DFT results

| Compound | Space group | Theory | Remark | Mixing enthalpy with respect to Cm GeSiCSn and Cm PbSiCSn [meV per atom] |
|---|---|---|---|---|
| Pb2GeSi3C3Sn3 | Cm | r²SCAN | doubtful: the cell and its end members may not have kept one structure | 48.49 |
| PbGe2Si3C3Sn3 | Cm | LDA | doubtful: the cell and its end members may not have kept one structure | 45.3 |